DFT results

- Bi-IV, -0.75% isotropic strain within the (100) plane: PBEsol longest distance from Bi to its first shell of neighbours 3.692 Å, strain normal to the (100) plane 0.874 %
- Bi2Se3O10 [C2/c], -1.2% isotropic strain within the (001) plane: PBE longest distance from Bi to its first shell of neighbours 2.298 Å, strain normal to the (001) plane 0.398 %
- kyawthuite (BiSbO4), +2% isotropic strain within the (001) plane: PBEsol longest distance from Bi to its first shell of neighbours 2.314 Å, strain normal to the (001) plane -2.158 %
- beta-BiI [C2/m], +1% uniaxial strain along [100]: PBE+D3(BJ) longest distance from Bi to its first shell of neighbours 3.127 Å, mean transverse strain -0.325 %
- barium bismuth tantalum oxide (Ba2BiTaO6) [C2/m], -0.5% isotropic strain within the (001) plane: PBEsol longest distance from Bi to its first shell of neighbours 2.339 Å, strain normal to the (001) plane 0.500 %